compound & symmetry & system & functional & result \\
\hline
melilite-type Ba$_2$CdGe$_2$O$_7$ & - & on the lattice of Ba2ZnGe2O7 & DFT-r2SCAN & mean distance to the nearest neighbour 1.928 Å; mean distance from the Cd site to its 4 nearest neighbours 2.133 Å \\
Li6S2HBr & C2 & on the lattice of Li6S2HI & DFT-PBEsol & mean distance to the nearest neighbour 2.185 Å; mean distance from the Br site to its 10 nearest neighbours 3.118 Å \\